Si$_{2}$Cl$_{6}$ on pristine rutile-type SnO$_{2}$(110), associative (non-dissociative) adsorption at 0.78 nm⁻² | r2SCAN+rVV10 (remark: at best metastable, as a reacted form is lower in r2SCAN+rVV10) | minimum Cl-Sn distance between adsorbate Cl and surface Sn: 2.85 angstrom | maximum change in Si–Cl bond length upon adsorption: 0.040 angstrom | maximum change in Si–Si bond length upon adsorption: 0.003 angstrom